At the r2SCAN+rVV10 level, the etch step (*Si)GeCl3 + *Ge-Cl → *Si + *Ge + GeCl4(g) (GeCl4 leaving, with a neighbour's Cl; once the site has reacted with 2 Cl2) on chlorine-passivated Si0.5Ge0.5(100)-2×1 surface with a single Cl bonded to every dimer atom (at the Ge that starts bonded to Cl at 2.18, Cl at 2.18, Cl at 2.19, Cl at 2.78 and Si at 2.53 Å, whose 2.53 Å bond breaks, 1.22 nm² cell) (remark: includes the strain of a crowded layer; its k-points omit Γ, so the gap may be too wide; one random arrangement of the alloy) shows a highest occupied level of the slab (before the step, relative to vacuum) of -6.57 eV and a lowest unoccupied level of the slab (before the step, relative to vacuum) of -5.03 eV.

According to r2SCAN+rVV10, the reaction N-SiH(NH2)(NMe2)* + NH3 → N-SiH(NH2)2* + HNMe2 (co-reactant's ligand exchange; following N-H* + SiH(NMe2)3 → N-SiH(NMe2)2* + HNMe2 and then N-SiH(NMe2)2* + NH3 → N-SiH(NH2)(NMe2)* + HNMe2; the grafted Si is bonded to one NH of the surface) on β-phase Si3N4(0001) at coverages of 6.0 NH2 nm⁻² and 6.0 NH nm⁻² (simulation box cross-sectional area: 1.50 nm2) has a highest occupied level of the slab (before the step, relative to vacuum) of -4.42 eV, a lowest unoccupied level of the slab (before the step, relative to vacuum) of -0.64 eV, a highest occupied level of the slab (after the step, with any gaseous product gone, relative to vacuum) of -4.18 eV and a lowest unoccupied level of the slab (after the step, with any gaseous product gone, relative to vacuum) of -0.50 eV.

According to r2SCAN+rVV10, the etch step (*O)SiF3 + ClF3(g) → *OClF2 + SiF4(g) (ClF3 breaking the last Si-O back bond; once the site has reacted with 2 HF) on (101)-oriented SiO2 in the alpha-cristobalite phase with 4.9 surface F atoms per nm² (simulation box with 1.63 nm² in-plane area) has a highest occupied level of the slab (before the step, relative to vacuum) of -9.17 eV and a lowest unoccupied level of the slab (before the step, relative to vacuum) of -2.26 eV.

At the r2SCAN+rVV10 level, the reaction O-H* + GaMe3 → O-GaMe2* + CH4 (first ligand exchange) on hydroxylated α-Al2O3(0001), with 5.1 terminal OH and 5.1 bridging OH per nm² (1.37 nm² cell) shows a highest occupied level of the slab (after the step, with any gaseous product gone, relative to vacuum) of -6.56 eV, a lowest unoccupied level of the slab (after the step, with any gaseous product gone, relative to vacuum) of -1.44 eV and a change in the cell's outward dipole (after the step, with any gaseous product gone, from the surface before the step) of 0.70 e Å.